Calculated properties

## Mo(NH)(PF3)4/β-Mo2N(001) (mixed Mo/N termination)
rev-vdW-DF2 results
remark: this method missed its lab check; some starts fell apart, so it may be short-lived
formation energy relative to Mo(s), HF(g), PH3(g), NH3(g) and H2(g): -9.90 eV

## SiCl2N(C(CH3)(NCH(CH3)2))(CH(CH3)2) adsorbed on the mixed Co/Si termination of CoSi2(110)
r2SCAN+rVV10//rev-vdW-DF2 results
remark: the same calculation in rev-vdW-DF2 missed its lab check
formation energy w.r.t. CH4(g), NH3(g), SiH4(g), HCl(g) and H2(g): 3.55 eV

## C2 adsorbed on the Al/Sc-terminated (111) surface of Al3Sc precovered with Al at 13.8 nm⁻², 1.16 nm² cell
RPBE//rev-vdW-DF2 results
remark: the same calculation in rev-vdW-DF2 missed its lab check on clean surfaces
formation energy (reference species: CH4(g), H2(g)): 4.57 eV

## near-interface H interstitial in Si4O5N2/Si(001), 0.9 Å into the Si from interface 1, bonded to 1 N at charge +1, bonded to 1 Si at charge -1, Fermi level at the VBM of Si, against H2 molecules
HISS results
remark: one site in one model; not checked against measurements
formation energy of the -1 charge state: 2.11 eV